Calculated properties

a-SiO₂ (4.1 OH/nm²), reaction O-[C4H12NSi]* + WF6 → O-WF5* + [C4H12NSi]F at a full inhibitor layer of bis(dimethylamino)dimethylsilane (bound by SiMe2(NMe2)2 + H* → SiC4H12N* + C2H7N; 2.1 per nm²), less one molecule per cell,, 1.45 nm² of surface per supercell / HSE06-D3(BJ)//r²SCAN+rVV10 (remark: not checked against measurements; one patch of a glass that a learned potential made; the reference layer relaxed to a lower form; the slab has a lower form) / transition-state energy (relative to the separated reactants): 1.74 eV / activation barrier (from the adsorbed state): 2.27 eV / reaction energy (from the separated reactants to the adsorbed products): 0.26 eV / reaction energy (from the separated reactants to the separated products): 0.03 eV